DFT results

At the transition-state theory on RPBE level, a single Os adatom on the Al(111) surface (remark: the same calculation in r2SCAN+rVV10 missed its lab check on barriers; it's partly embedded in the top layer; the prefactor is assumed, and may be tenfold off; only a scale, as the barrier is under 3 kT) shows a site-exchange rate per path with a top-layer atom, 25 °C of 3.9e+12 s⁻¹, a site-exchange rate per path with a top-layer atom, 100 °C of 5.4e+12 s⁻¹, a site-exchange rate per path with a top-layer atom, 250 °C of 8.4e+12 s⁻¹ and a site-exchange rate per path with a top-layer atom, 400 °C of 1.1e+13 s⁻¹.

At the transition-state theory on RPBE with r²SCAN+rVV10's prefactor level, a single Os adatom on the Cu(100) surface (remark: the same calculation in r2SCAN+rVV10 missed its lab check on barriers; the prefactor is assumed, and may be tenfold off) shows a site-exchange rate per path with a top-layer atom, 25 °C of 15000 s⁻¹, a site-exchange rate per path with a top-layer atom, 100 °C of 700000 s⁻¹, a site-exchange rate per path with a top-layer atom, 250 °C of 5.7e+07 s⁻¹ and a site-exchange rate per path with a top-layer atom, 400 °C of 6.6e+08 s⁻¹.

At the transition-state theory on RPBE with r²SCAN+rVV10's prefactor level, a single Co adatom on the Ta(110) surface whose outermost layer is one-quarter Pt (remark: not checked against measurements; the added element's arrangement is assumed; the prefactor is assumed, and may be tenfold off) shows a site-exchange rate per path with a top-layer atom, 25 °C of 50 s⁻¹, a site-exchange rate per path with a top-layer atom, 100 °C of 8300 s⁻¹, a site-exchange rate per path with a top-layer atom, 250 °C of 2.8e+06 s⁻¹ and a site-exchange rate per path with a top-layer atom, 400 °C of 7.1e+07 s⁻¹.

According to transition-state theory on RPBE with r²SCAN+rVV10's prefactor, a single Ti adatom on Mo(211) (remark: the same calculation in r2SCAN+rVV10 missed its lab check on barriers; the prefactor is assumed, and may be tenfold off) has a site-exchange rate per path with a top-layer atom, 25 °C of 2.9e-09 s⁻¹, a site-exchange rate per path with a top-layer atom, 100 °C of 4.8e-05 s⁻¹, a site-exchange rate per path with a top-layer atom, 250 °C of 3.1 s⁻¹ and a site-exchange rate per path with a top-layer atom, 400 °C of 1400 s⁻¹.

According to transition-state theory on RPBE with r²SCAN+rVV10's prefactor, a single Co adatom on 1.5% biaxially tensile-strained Au(111) (remark: not checked against measurements; the prefactor is assumed, and may be tenfold off) has a site-exchange rate per path with a top-layer atom, 25 °C of 4.1e+06 s⁻¹, a site-exchange rate per path with a top-layer atom, 100 °C of 6.3e+07 s⁻¹, a site-exchange rate per path with a top-layer atom, 250 °C of 1.4e+09 s⁻¹ and a site-exchange rate per path with a top-layer atom, 400 °C of 7.8e+09 s⁻¹.